Cs2MoNaF6 [Fm-3m] was studied in r2SCAN (remark: without LO-TO splitting), where its top zone-centre optical mode equals 505 cm-1.
Within GFN1-xTB (tight binding), Bi3SbSeTe5 [Cm] is found to have a lowest zone-centre optic mode frequency (negative when imaginary) of 28.10 cm-1.